Computed values

[r²SCAN+U] Cs3UCl6 (P21/c, no. 14): bulk-to-shear modulus ratio = 3.27, longitudinal sound velocity v_L = 2.34 km s⁻¹, transverse acoustic velocity = 1.09 km s⁻¹, Debye-averaged speed of sound = 1.23 km s⁻¹, characteristic Debye temperature Θ = 106 K, κ_L,min = 0.21 W/(m K)
[r²SCAN+rVV10] Rb3Ce2TbS6 (C2/m, no. 12): effective mass of holes in the b direction = 38 m_0, hole eff. mass (a direction) = 38 m_0
[r2SCAN meta-GGA] Er2Rh3Si (R-3m, no. 166): bulk resistivity times mean free path along the axis where the product is largest = 20.7 ×10⁻¹⁶ Ω m²
[r2SCAN meta-GGA] RhPdZn6 (P4/mmm, no. 123): imaginary part of the interband dielectric function at 0.5 eV = 80, imaginary part of the interband dielectric function at 0.75 eV = 29, imaginary part of the interband dielectric function at 1 eV = 18, imaginary part of the interband dielectric function at 1.25 eV = 8.6, imaginary part of the interband dielectric function at 1.5 eV = 6.6, imaginary part of the interband dielectric function at 2 eV = 5.2
[r²SCAN+rVV10] CuTe2Br (P21/c, no. 14): in-plane conduction-band effective mass = 0.95 m_0, electron density-of-states effective mass = 0.78 m_0, conduction band effective density of states N_c at 300 K = 1.7e+19 per cm³, energy separation to the next conduction band = 0.23 eV, hole effective mass m_h* = 1.5 m_0, intralayer hole effective mass = 1.4 m_0
[r2SCAN meta-GGA] FeNi6Pd (P4/mmm, no. 123): average interband ε₂ between 800 and 2500 nm = 42
[r2SCAN meta-GGA] YFe5P3 (Pnma, no. 62): magnetic moment = 0.00 Bohr magnetons per atom
[HSE06 hybrid DFT] V2(OH)2BrCl (P3m1, no. 156): calculated VBM–CBM gap = 3.76 eV
[r2SCAN meta-GGA] Ti6VGa (Amm2, no. 38): K_0 = 110 GPa
[r²SCAN+rVV10] Y6SiTe3S2 (C2/m, no. 12): ε′(633 nm) = 2.7, optical dielectric constant (imaginary part, 633 nm) = 9.0
[r2SCAN meta-GGA] W2Ru5AlB2 (P4/mbm, no. 127): N(E_F) = 0.21 per eV per atom
[HSE06 hybrid DFT] VNi2P3 (Pmc21, no. 26): calculated VBM–CBM gap = 0.00 eV
[r2SCAN meta-GGA] ordered Mg1.5Zn3.5Au2 (C2/m, no. 12): optical absorption per unit volume of a small spherical particle in water between 400 and 700 nm = 12 μm²/μm³, optical absorption per unit volume of a small spherical particle in water between 700 and 1350 nm = 2.8 μm²/μm³
[r²SCAN+rVV10] EuAgSb (P63/mmc), 121Sb Mössbauer spectrum: Sb isomer shift δ (vs. InSb) = 1.74 mm/s, signed quadrupole coupling constant (QCC) of Sb = 6.18 mm/s, EFG V_zz (Sb) = -14.1 ×10²¹ V/m², electric field gradient asymmetry η at the antimony nucleus = 0.00
[r2SCAN meta-GGA] SrMg (C2/m, no. 12): N(E_F) = 0.71 per eV per atom
[r2SCAN meta-GGA] Ba4SrB3N6 (Im-3m, no. 229) (remark: metallic, and in good metals electrons carry most of the heat): bulk-to-shear modulus ratio = 2.62, longitudinal sound velocity v_L = 4.81 km s⁻¹, transverse acoustic velocity = 2.42 km s⁻¹, Debye-averaged speed of sound = 2.71 km s⁻¹, characteristic Debye temperature Θ = 306 K, κ_L,min = 0.77 W/(m K)
[r²SCAN+rVV10] TeSe2 (C2): K_0 = 22 GPa
[r²SCAN+rVV10] Y3In3TiTe8 (R-3m): total spin magnetic moment with spin-orbit coupling = 0.34 μB per formula unit
[r2SCAN meta-GGA] SrScGe (P4/nmm, no. 129): ε′(633 nm) = 11, optical dielectric constant (imaginary part, 633 nm) = 16
[r2SCAN meta-GGA] LaYRh2 (Amm2, no. 38): average QTAIM charge of La = 1.27 e, average QTAIM charge of Y = 1.60 e, average QTAIM charge of Rh = -1.44 e
[r²SCAN+U+rVV10] RbSr3Cu4Cl12 (R32, no. 155): Cu–Cl nearest-neighbor distance = 2.19 Å, Sr–Cl nearest-neighbor distance = 2.85 Å, Rb–Cl nearest-neighbor distance = 3.29 Å
[r2SCAN meta-GGA] BaAu6Zn12 (R-3m, no. 166): average volume per atom = 18.1 Å3/atom
[r2SCAN meta-GGA] Ca2MnPt4Ga3 (P-4m2, no. 115): 3d-projected local density of states at the Fermi level per eV per calcium atom = 0.27, 3d-projected local density of states at the Fermi level per eV per manganese atom = 0.30, 5d-projected local density of states at the Fermi level per eV per platinum atom = 0.16, 4s-projected local density of states at the Fermi level per eV per gallium atom = 0.070, 4p-projected local density of states at the Fermi level per eV per gallium atom = 0.39
[r2SCAN meta-GGA] LaZrSn (P4/nmm, no. 129): CIE L* = 75, a* = -2, CIELAB b* (+ yellow, − blue) = 4, C* (CIELAB color) = 4
[r²SCAN+U] MgZnV4O10 (Amm2, no. 38): K_0 = 113 GPa
[r2SCAN meta-GGA] hafnium lead carbide MAX phase: unscreened Drude plasma energy = 5.35 eV, lowest unscreened intraband plasma energy over electric-field directions = 2.96 eV, energy of the lowest-lying plasmon = 15.70 eV, fraction of incident sunlight absorbed by an opaque specimen = 44 %, luminous transmittance of a 10 nm thick film = 28 %, hyperbolic window width = 0.00 eV
[r²SCAN+rVV10] K2TiTe2Se (P-1, no. 2): ΔE_f = -1.19 eV per atom
[r²SCAN+rVV10] Tl2CdBr2F2 (I4/mmm): calculated VBM–CBM gap = 2.45 eV
[r²SCAN shifted to the HSE06 gap] Sc4Zr3O12 (scandium zirconate) (P-1, no. 2): refractive index n (λ → ∞) = 2.05, high-frequency dielectric constant = 4.22, refractive index at 589 nm = 2.09, Δn(λ → ∞) = 0.033, optical birefringence at 589 nm = 0.036, Abbe number = 40
[r2SCAN meta-GGA] SbO(PO4) (C2/c, no. 15): shear modulus G = 52.0 GPa, modulus of elasticity in tension = 133 GPa, Poisson coefficient = 0.28, volumetric mass density = 4.43 g/cm³, bulk modulus B = 98.1 GPa, universal anisotropy = 2.0
[r²SCAN+rVV10] NaBaYCl6 (P-31c, no. 163): in-plane (ab) hole effective mass = 15 m_0, c-axis hole effective mass = 3.9 m_0
[r²SCAN+rVV10] BaNpS3 (Pnma, no. 62): Np–S nearest-neighbor distance = 2.66 Å, Ba–S nearest-neighbor distance = 3.15 Å